Computed values

bare Co(0001), surface Co atom (bonded to H and 9 Co, and to S of the adsorbate; 0.1 Å above the adsorbate-free surface's top heavy atom) beside reacted BuSH (split into C4H9S (on Co) and H (on Co)), coverage 1.19 per nm² | r2SCAN+rVV10 (remark: other products may be lower) | r(Co-H) 1.73 Å | lower end of the Co–Co bond-length range 2.45 Å | length of the longest cobalt–cobalt bond 2.54 Å | surface–adsorbate Co–S bond length 2.30 Å